Cu₃O₄ in P2₁/c, monoclinic, (100) facet by r2SCAN meta-GGA -> work function Φ 6.01 eV
MoFeCsO₅ in P2₁, monoclinic by r2SCAN meta-GGA -> B0 13 GPa
Ga₃CsTe₈Cl₁₂ in P1, triclinic, NSP calculation by r²SCAN+rVV10 -> D_calc 3.82 g/cc, cohesive energy Ec 2.89 eV atom⁻¹
Cu2O in Pn-3m by r2SCAN meta-GGA -> B0 127 GPa; vs observed: bulk modulus 111.96 GPa (298 K, adiabatic)
CrCu₄Se₅ in P4/mmm, tetragonal by r²SCAN+rVV10 -> D_calc 6.49 g/cc, formation energy with respect to competing phases 249 meV per atom, cohesive energy Ec 3.50 eV atom⁻¹, DOS at the Fermi level 0.36 per eV per atom
ScCrF5 in C2/c by r²SCAN+U -> volume 14.8 Å³ per atom
PtFe₃ in Pm3̄n, cubic by r2SCAN meta-GGA -> shear modulus G 89 GPa, Young's modulus E 232 GPa
ordered Hf₀.₇₅Ti₀.₂₅C in Pm3̄m, cubic, (100) facet by r2SCAN meta-GGA -> surface formation energy 1.80 J/m2
strontium magnesium tetrafluoride in Cmc2₁, orthorhombic by r2SCAN meta-GGA -> formation enthalpy -4.02 eV atom⁻¹
Ni₈CrV₃ in Fmmm, orthorhombic by DFT (PBEsol) -> net magnetic moment μ 0.00 Bohr magnetons per atom
TiV2O4 in P2/m by r²SCAN+U -> shear modulus G 92 GPa, Young's modulus E 226 GPa
MnHoPS in Pnma, orthorhombic by r²SCAN+rVV10 -> volume 21.7 Å³ per atom
TiMgLaN₃ in Cmcm, orthorhombic by r2SCAN meta-GGA -> theoretical bandgap 0.78 eV
Ba2Sm2Mn2Fe2O11 in P-42m by r2SCAN meta-GGA -> D_calc 6.71 g/cc
Co₂NaSe₂ in I4/mmm, tetragonal by r2SCAN meta-GGA -> formation enthalpy -0.51 eV atom⁻¹
Ni₂CoAc in R3̄m, rhombohedral by DFT (PBEsol) -> volume 17.7 Å³ per atom
BeAl2Ge2As4 in P-4 by r²SCAN+rVV10 -> volume 21.4 Å³ per atom
TiFeBa₃N₄ in Cmce, orthorhombic by r2SCAN meta-GGA -> net magnetic moment μ 0.00 Bohr magnetons per atom
Ni₂CoZrP in Pmm2, orthorhombic by r²SCAN+rVV10 -> D_calc 7.64 g/cc, formation energy with respect to competing phases 42 meV per atom, cohesive energy Ec 5.60 eV atom⁻¹, DOS at the Fermi level 0.69 per eV per atom
SnPd₄H₂ in C2, monoclinic by r2SCAN meta-GGA -> volume 12.3 Å³ per atom
Be₃Cr₃C in Fd3̄m, cubic by r2SCAN meta-GGA -> volume 9.5 Å³ per atom
BeSb₂ in R3̄m, rhombohedral by r²SCAN+rVV10 -> volume 27.4 Å³ per atom
SnAuLa in P6₃mc, hexagonal by r2SCAN meta-GGA -> volume 26.4 Å³ per atom
Re₂Nb₂Ba₃K₂O₁₃ in Cmcm, orthorhombic, transition: Néel by HSE06 fit to orders -> paramagnetic Curie temperature θp by energy-mapping analysis with HSE06 -846 K
Sr3PtN2S2 in Pm by r2SCAN meta-GGA -> formation enthalpy -1.47 eV atom⁻¹
Au₃YP₂ in Cm, monoclinic by r²SCAN+rVV10 -> volume 21.1 Å³ per atom
Si2O3S in P21 by the RPA on formation and cohesion (on r²SCAN's orbitals) -> random-phase-approximation (RPA) formation energy -2.41 eV atom⁻¹, atomisation energy per atom within the random phase approximation (RPA) 5.58 eV atom⁻¹
ordered Rb₀.₅Li₀.₅NO₃ in P2₁2₁2₁, orthorhombic, (001) facet by r2SCAN meta-GGA -> ionization potential (IP) 6.20 eV
SnIn₄Fe₆MnO₁₈ in P312, trigonal by r²SCAN+U -> B0 185 GPa
CuNi₂VTi₄ in P4/mmm, tetragonal, (301) facet by r2SCAN meta-GGA -> surface formation energy 2.10 J/m2
Mn₅Nb₂Ti₃ in R3̄m, rhombohedral by r2SCAN meta-GGA -> volume 15.0 Å³ per atom
Co13Ni10B6 in Fm-3m by DFT (PBEsol) -> shear modulus G 98 GPa, Young's modulus E 261 GPa